First-principles data

cadmium sulphide (P4₂/mnm) (under uniaxial strain of -3.6% in the [110] direction, other dimensions fixed) was studied in evGW@r2SCAN, where its theoretical band gap equals 2.6 eV. Measurements on unstrained CdS (wurtzite, zincblende) find a band gap of 2.42 eV (300 K, direct).